Simulation summary

We ran DFT-HSE06 on substitutional Re on the Ga site in ZnGaInO₄ (space group P2/m, No. 10) (Ga and Zn ordered in rows, charge +2, spin 1, about Cs symmetry, nucleus: In with 6 O at 2.15 to 2.31 Å, 3.69 Å from the atom with the most spin) and found that its C_Q(¹¹⁵In) is 219 MHz, its quadrupole asymmetry parameter is 0.49, its spin-up minus spin-down electron count in the atom's Voronoi cell is 0.005 electrons, its s contribution to the site's PAW-sphere spin magnetisation is 0.002 electrons, its p-projected spin magnetization within the atom's PAW sphere is 0.002 electrons and its integrated d spin density inside the atomic PAW sphere is 0.001 electrons.

We ran HISS on an O vacancy near the interface of a-SiO₂ on ML MoS₂ (4.5 Å into the amorphous SiO2 from interface 1, total charge +1, reaction: Si-H-Si → Si-Si + H on a nearby anion) (remark: one path at one site in one model; the products have a lower arrangement; not checked against measurements) and found that its activation energy for the reverse reaction, E_a,r is 1.74 eV and its ΔE_rxn is 0.52 eV.

When the band of the symmetric Ir-O stretch of OH bonded to two Ir (one mode per cell) at the reacting site after the step H2O → OH* + H* (H2O dissociates at a bond to H) on clean Ir(111) (simulation cell of 1.0 nm²) is calculated with r2SCAN+rVV10 (remark: not checked against measurements; the product may have lower forms), the out-of-plane IR intensity per cell is 4.8 km/mol.

We ran PBEsol on r2SCAN geometries on Cr diffusing by the vacancy mechanism in AlV₂C (space group P6₃/mmc, No. 194) (Al-site substitutional–vacancy pair, vacancy also on the Al site) (remark: not checked against measurements) and found that its solute–vacancy binding enthalpy at 0 K (positive when the pair is bound) is -0.03 eV.

When the reaction RhCp(CO)2* → RhCp(CO)* + CO* on Rh(111) precovered with 7.6 CO per nm² (A = 1.57 nm²) is calculated with r2SCAN+rVV10//rev-vdW-DF2 (remark: the same calculation in rev-vdW-DF2 missed its lab check on clean surfaces' barriers; the slab's lower magnetic state isn't used), the E_a from the adsorbed reactant is 0.01 eV, the transition-state energy relative to the gas-phase reactant is -3.40 eV and the transition-state energy relative to that on the clean surface, both referenced to the gas phase is 0.20 eV.

We ran DFT-r2SCAN on a single He atom inserted into amorphous Ti₃₇Al₂₇C₃₆ (in one cell, at the most stable site, with nearby atoms Ti 1.87, Al 2.41, Al 2.48 Å away, without zero-point energy) (remark: not checked against measurements; a learned potential made the glass) and found that its incorporation energy at the most stable site per atom, relative to He gas is 1.58 eV.

We ran HSE06 on r2SCAN geometries on an O atom (bonded to 2 Ga and 1 Zn at 1.82 to 1.96 Å) (the lower in coupling of 2 such) in amorphous Ga-Zn oxide (Ga:Zn = 1:1) (defect-free, quenched sample 4) (remark: such values missed their lab check; a learned potential made the glass) and found that its ¹⁷O quadrupole coupling constant (C_Q) is 5.88 MHz.

When substitutional Cr on the B site in c-BN (charge +1, spin 1, about Td symmetry, nucleus: N with 3 B at 1.56 Å and 1 Cr at 1.77 Å, 1.77 Å from the atom with the most spin, mean of 4 alike) is calculated with r2SCAN on HSE06 geometries, the ¹⁴N NQCC is -0.55 MHz and the spin-up minus spin-down electron count in the atom's Voronoi cell is -0.007 electrons.

When an O vacancy near the interface of SiO2 on Si(001) (0.5 Å into the amorphous SiO2 from interface 1) is calculated with TASK (remark: one site in one model; one charge is only metastable; the same calculation in HSE06 missed its lab check), the +2/+1 trap level above the silicon valence band edge is -0.14 eV, the +2/0 trap level above the silicon valence band edge is -1.48 eV and the +1/0 trap level above the silicon valence band edge is -2.81 eV.

We ran rev-vdW-DF2 on the band of the antisymmetric Si-N stretch of NH bonded to two Si (one mode per cell) at the reacting site before the step N-H* + Si(nPr)Cl3 → N-Si(nPr)Cl2* + HCl on β-Si3N4(0001) with 6.0 NH2 and 6.0 NH per nm² (1.5 nm² cell) (remark: not checked against measurements; less sure, as it couples to atoms that were held) and found that its out-of-plane IR intensity per cell is 2.7 km/mol.

We ran DFT-HSE06 on Ca on Al's site next to Cl on O's site in alpha-Al2O3 (space group R-3c) (charge +2, spin 1, about C1 symmetry, nucleus: O with 3 Al at 1.85 to 1.93 Å, 1 Ca at 2.09 Å and 1 O at 2.11 Å, 2.11 Å from the atom with the most spin) and found that its a_iso(¹⁷O) is -38.3 MHz, its electron–nuclear dipolar coupling constant T for ¹⁷O (A∥ = A_iso + 2T) is -30.2 MHz, its ¹⁷O NQCC is -5.28 MHz, its quadrupole asymmetry parameter is 0.28, its spin-up minus spin-down electron count in the atom's Voronoi cell is 0.356 electrons and its s contribution to the site's PAW-sphere spin magnetisation is 0.012 electrons.

We ran r2SCAN+rVV10 on Zn/Zr co-doped rocksalt Al₀.₇₅Sc₀.₂₅N with 8.33% Zn and 8.33% Zr on the cation sites (zero external stress, random alloy modelled by one Al₂₈Sc₁₂Zr₄Zn₄N₄₈ SQS) and found that its effective coordination number around Al is 5.8, its average bond length l_av of Al is 2.070 Å, its effective coordination number around Sc is 5.8, its average bond length l_av of Sc is 2.173 Å, its effective coordination number around Zn is 5.7 and its average bond length l_av of Zn is 2.191 Å.

When an H atom (of a hydroxyl; nearest O at 0.980 and 1.66 Å; its O has In at 2.09 Å (which has 6 O), In at 2.23 Å (5 O)) at interstitial H (charge -1; as a hydroxyl; nearest metals Ga at 2.4 Å, In at 2.5 Å, In at 2.6 Å, Ga at 2.6 Å and Ga at 2.8 Å) in a-In-Ga-O (cation ratio In:Ga = 1:1) is calculated with HSE06 on r2SCAN geometries (remark: such values missed their lab check, which had only other elements; a learned potential made the glass; it may ionize in a larger cell; metals trap two of the electrons, and in HSE06 such forms are almost never as stable as charge +1; includes a lasting rearrangement of the glass), the ²H quadrupole coupling constant C_Q is 0.235 MHz and the η (EFG) is 0.04.

We ran RPBE on rescaled r2SCAN geometries on an unsupported (111) film with a thickness of 0.71 nm, made of ScAl₃ (space group Pm-3m, No. 221) (3 atomic layers thick, top surface covered by an ordered nitrogen overlayer at 3.5 atoms nm⁻², T = 300 K, current ∥ [1-21]) (remark: not checked against measurements; for the clean film: very sensitive to the Fermi level) and found that its ballistic conductance relative to the clean film along the same crystal direction is 1.53.

When the reaction Cu(dmap)2* → Cu(CH3N(CH3)CH2CH(CH2)O)(dmap)* + H* on Al-terminated θ-CuAl2(001) precovered with 2.7 C2H5 per nm² (1.83 nm² cell, dmap: 1-dimethylamino-2-propoxide) is calculated with r2SCAN+rVV10//rev-vdW-DF2 (remark: the same calculation in rev-vdW-DF2 missed its lab check on clean surfaces' barriers; the surface itself rearranges), the transition-state energy relative to the gas-phase reactant is -3.55 eV and the transition-state energy relative to that on the clean surface, both referenced to the gas phase is -0.45 eV.

We ran DD-PBE0 on HSE06 geometries on a Ge–vacancy defect pair (Ge_Zr–V_O) in monoclinic ZrO₂ (space group P2₁/c, No. 14) (charge +1, spin 1/2, on the O site with 3 Zr at a mean 2.09 Å, about C1 symmetry, nucleus: Zr with 7 O at 2.06 to 2.28 Å, 3.72 Å from the atom with the most spin) (remark: this charge is never the stable one; the isotropic part lacks core polarization) and found that its ⁹¹Zr anisotropic hyperfine coupling constant b (A∥ = a + 2b) is -0.71 MHz.